Calculated properties

Interstitial Ru in monoclinic HfO2 (P21/c) (charge +1, spin 1/2, about Ci symmetry, nucleus: Ru with 4 O at 2.06 to 2.07 Å and 2 Hf at 2.52 Å, part of the defect and with the most spin) was studied in HSE06 (remark: not checked against measurements), where its ¹⁰¹Ru NQCC (eQV_zz/h) equals 197 MHz and its electric field gradient asymmetry parameter equals 0.44.